Calculated properties

## CsNaSe (space group P4/nmm), n-type carriers
HSE06+SOC results
thermopower at 300 K for a doping level of 1e+18 cm⁻³: -320 μV/K
thermopower at 300 K for a doping level of 1e+19 cm⁻³: -141 μV/K
thermopower at 300 K for a doping level of 1e+20 cm⁻³: -38 μV/K

## SrTiO3 (space group P4mm), Ti_Sr, defect formation energy minimized over growth conditions
r2SCAN with HSE06 band edges results
remark: further charges may be stable; By its imaginary polar vibration the perfect crystal would distort at 0 K, and these numbers are for the undistorted form
midgap formation energy: -1.24 eV

## TmAu (space group Cmcm), recoil-free γ-ray resonance absorption by gold-197
r²SCAN results
nuclear quadrupole splitting of Au: 2.38 mm/s
electric field gradient V_zz at Au: 22.3 ×10²¹ V/m²
Au quadrupolar asymmetry parameter η_Q: 0.15

## WNi4Pt4 (space group I4/mmm)
r²SCAN results
electric field gradient V_zz at Pt: 6.84 ×10²¹ V/m²
Pt quadrupolar asymmetry parameter η_Q: 0.13

## bismuth selenide/tin monosulfide vdW heterojunction
HSE06 with a spin-orbit shift results
remark: unreliable, as it has next to no gap
calculated band gap of SnS: 2.126 eV
calculated band gap of Bi2Se3: 0.792 eV

## NbNiRhIr (space group Pmmm)
r²SCAN results
modulus of the iridium nuclear quadrupole coupling e²Qq/h: 227 MHz
highest zero-field quadrupole resonance frequency of the Ir nuclei: 119 MHz

## Cu(C4H4N2)(SCN) (space group P21), electrons
HSE06+SOC results
remark: The electrons are so heavy that they may hop rather than move in bands, which the calculation assumes
maximum S²σ/τ at 300 K: 6.4 ×10¹⁰ W/(m K² s)
maximum S²σ/τ at 600 K: 6.0 ×10¹⁰ W/(m K² s)
maximum S²σ/τ at 900 K: 4.8 ×10¹⁰ W/(m K² s)

## Sr4FeIrO8 (space group Cmmm)
r2SCAN+U results
electric field gradient V_zz at Ir: -20.2 ×10²¹ V/m²
Ir quadrupolar asymmetry parameter η_Q: 0.07
modulus of the iridium nuclear quadrupole coupling e²Qq/h: 398 MHz
highest zero-field quadrupole resonance frequency of the Ir nuclei: 199 MHz

## PdPtGe2 (space group Pmn21)
r²SCAN results
electric field gradient V_zz at Pt: 7.53 ×10²¹ V/m²
Pt quadrupolar asymmetry parameter η_Q: 0.18

## Sc2Te3 (space group P21/m)
HSE06+SOC results
Seebeck coefficient α (undoped, direction of maximum σ, T = 600 K): -2 μV/K

## Ba3ScTe5 (space group P63/mcm), holes
HSE06+SOC results
thermopower at 300 K for a doping level of 1e+18 cm⁻³: 1 μV/K
thermopower at 300 K for a doping level of 1e+19 cm⁻³: 1 μV/K
thermopower at 300 K for a doping level of 1e+20 cm⁻³: 0 μV/K
thermopower at 300 K for a doping level of 1e+21 cm⁻³: -1 μV/K

## Na2Mn2SnS6 (space group C2/m)
r²SCAN results
Curie-Weiss temperature θ_CW: -127 K

## KPbFeOF6 (space group P21/m)
r2SCAN+U results
per-atom electron population of the occupied Fe(3d) states: 5.5
DOS-weighted average of E − E_VBM over occupied Fe 3d states: -5.55 eV
per-atom electron population of the occupied O(2p) states: 3.7
DOS-weighted average of E − E_VBM over occupied O 2p states: -4.95 eV
per-atom electron population of the occupied F(2p) states: 5.7
DOS-weighted average of E − E_VBM over occupied F 2p states: -2.62 eV

## Ti2TaAuC (space group P4/mmm), recoil-free γ-ray resonance absorption by gold-197
r²SCAN results
nuclear quadrupole splitting of Au: 0.55 mm/s
electric field gradient V_zz at Au: 5.17 ×10²¹ V/m²
Au quadrupolar asymmetry parameter η_Q: 0.00

## Nb14WIr (space group Cmmm), recoil-free γ-ray resonance absorption by iridium-193
r²SCAN results
nuclear quadrupole splitting of Ir: -0.71 mm/s
electric field gradient V_zz at Ir: -4.53 ×10²¹ V/m²
Ir quadrupolar asymmetry parameter η_Q: 0.27

## Al4CON2 (space group I-42m)
r²SCAN results
remark: signs depend on the cell's orientation
second-harmonic generation coefficient d14: -0.48 pm/V